Computed values

crystal & symmetry & case & functional & result \\
\hline
Co2PtNi2 & R3m & - & r²SCAN & D(E) averaged from about 0.2 eV below to about 0.2 eV above E$_{F}$ 0.881 states/eV per atom; spin polarisation in the vicinity of the Fermi level -68.61 %; max. atomic spin moment m$_{s}$ 2.004 μ_B \\
delafossite ScCuO2 & R-3m & neutral Li interstitial, 28-atom cell & GGA-PBEsol & greatest distance moved by any host atom 0.478 angstrom \\